Computed values

formula	symmetry	system	functional	remark	result
theta-Al<sub>2</sub>O<sub>3</sub>	-	+4.5% shear deformation between [010] and [100]	PBEsol	-	average electron effective mass 0.38 m0
potassium cobalt aluminum fluoride KCoAlF<sub>6</sub>	No. 74	-	PBE+U	-	magnetic moment per atom 0.00 μB per atom
barium lead phosphide BaPbP	No. 187	-	AM05	-	cell volume per atom 31.4 Å3/atom
SnAsBr	P3m1	-	LDA	-	lowest zone-center optical phonon frequency (negative if imaginary) 41.46 cm⁻¹
hafnium tin oxide HfSnO<sub>4</sub>	No. 65	P = 8 GPa	r²SCAN+rVV10	-	calculated smallest direct gap 3.261 eV
iron lead tantalum oxide FePb<sub>2</sub>TaO<sub>6</sub>	No. 12	-	PBEsol	-	magnetic moment per atom 0.50 μB per atom
MgCoO2	P3m1	-	CHGNet 0.3.0 (machine-learned potential)	not the ground state	lowest zone-center optical phonon frequency (negative if imaginary) 73.83 cm⁻¹
In3Ga5N8	Pm	-	PBEsol	-	average electron effective mass 0.10 m0
Ni4In3Al3	P2/m	+1.2% uniaxial strain along [100]	PBE	-	a 5.234 Å; b lattice parameter 4.188 Å; c 7.368 Å; crystal density 6.788 g/cm³; mean nearest-neighbour distance 2.484 Å; minimum distance from Ni to its nearest neighbors 2.406 Å
ordered NiGe<sub>0.5</sub>Si<sub>0.5</sub>	No. 4	-	BLYP	-	electronic DOS in a window of about ±0.2 eV centered on the Fermi energy 0.381 states/eV per atom
WMoTe4	Pm	+4.5% shear strain between [010] and [001]	rVV10	-	electronic DOS in a window of about ±0.4 eV centered on the Fermi energy 0.332 states/eV per atom; strain-induced change in total energy 3.359 meV atom⁻¹; shear stress 0.835 GPa
lead bismuth niobium oxide Pb<sub>2</sub>BiNbO<sub>6</sub>	No. 25	-	PBE	-	calculated band gap E<sub>g</sub> 1.38 eV